mBEEF run on Pd₅Sr in F4̄3m finished: density of states within about 0.2 eV of the Fermi level = 0.690 states/eV per atom
optPBE-vdW run on RuCo6Ag3 in P3m1 finished: density of states within about 0.2 eV of the Fermi level = 0.846 states/eV per atom, spin polarisation near the Fermi level = -38.92 %, largest spin moment on one atom = 1.717 μB
rev-vdW-DF2 run on W5Ta in P4/mmm finished: density of states within about 0.2 eV of the Fermi level = 0.411 states/eV per atom
SCAN run on WSbBi in I4/mmm, +1.6% uniaxial strain along [001] finished: density of states within about 0.2 eV of the Fermi level = 0.406 states/eV per atom
vdW-DF-cx run on InPt₆Pd₂ in Imm2 finished: density of states within about 0.2 eV of the Fermi level = 1.048 states/eV per atom
DFT-LDA run on AlAu₂ in C2/c finished: density of states within about 0.2 eV of the Fermi level = 0.250 states/eV per atom
GGA-PBEsol run on Cu₂CeSi₂ in I4/mmm finished: density of states within about 0.2 eV of the Fermi level = 1.309 states/eV per atom
BLYP run on barium iron tantalate (Ba₂FeTaO₆) in P4/mmm (remark: not the ground state) finished: density of states within about 0.2 eV of the Fermi level = 0.224 states/eV per atom, spin polarisation near the Fermi level = -63.70 %, largest spin moment on one atom = 3.593 μB